Simulation summary

ωB97M-V//PBE0-D3(BJ) predicts that the gas-phase reaction V(NEt2)4 → VH(NEt2)3 + EtN=CHMe (remark: not checked against measurements) has a reaction enthalpy at 298 K of 172.5 kJ/mol, a Gibbs energy of reaction at 298 K and 1 bar of 111 kJ/mol, a Gibbs energy of reaction at 500 K and 1 bar of 67 kJ/mol and a Gibbs energy of reaction at 700 K and 1 bar of 23 kJ/mol.